First-principles data

We ran r²SCAN+rVV10 on the reaction O-Mn(EtCp)* + H2S → O-Mn(SH)* + EtCpH (co-reactant's ligand exchange; following O-H* + Mn(EtCp)2 → O-Mn(EtCp)* + EtCpH; the grafted Mn is bonded to one O and one OH of the surface) on silanol-terminated SiO2(101) in the α-cristobalite structure, αOH = 4.9 OH/nm² (single silanols only) (surface cell area 1.63 nm²) and found that its length of the new Mn-S bond in the product is 2.28 Å.